Simulation summary

1. ordered Ge0.9Sn0.05Si0.05 (Cm, No. 8): GGA-PBE (remark: doubtful: it includes the strain energy of another functional's geometry) alloy formation enthalpy from the R3m parent compounds Ge9Si and Ge9Sn 0.583 meV per atom